1. amorphous In-Ga oxide (In:Ga = 1:2), O atom (bonded to 3 Ga at 1.83 to 1.95 Å), defect-free, quenched sample 2: LAK on r²SCAN geometries (remark: such values missed their lab check; a learned potential made the glass) ¹⁷O C_Q 5.78 MHz
2. underdense amorphous InGaZnO4 of density 5.53 g/cm³, Ga atom (bonded to 4 O at 1.82 to 1.89 Å) (the higher in coupling of 2 such), undefected host, quenched structure no. 6: LAK on r²SCAN geometries (remark: such values missed their lab check; a learned potential made the glass) C_Q(⁷¹Ga) 13.9 MHz